r2SCAN+rVV10 gives the reaction O-H* + Ru(EtCp)2 → O-Ru(EtCp)* + EtCpH (Ru(EtCp)2 = bis(ethylcyclopentadienyl)ruthenium) at a full inhibitor layer of CF3COOH (bound by CF3COOH + OH* → C2O2F3* + H2O; 3.4 per nm²) on amorphous SiO2 with 4.1 OH per nm² (1.45 nm² cell) (remark: not checked against measurements; a higher saddle may lie on the way; crowded by its periodic images; from a constrained structure, not a true saddle; one patch of a glass that a learned potential made; the slab has a lower form) an activation barrier relative to the adsorbed state of 3.37 eV.